First-principles data

Calculations on substitutional C on an O site near the amorphous SiO₂/amorphous InGaZnO₄ interface (2.5 Å into the amorphous InGaZnO4 from interface 2) with HSE06 (remark: one site in one model; a metastable level; the glass itself may hold the carrier; includes a wider rearrangement of the stack; an unsure charge correction; this method missed its lab check) yield a transition level above valence band of amorphous InGaZnO4 (+5/+4) of 0.72 eV.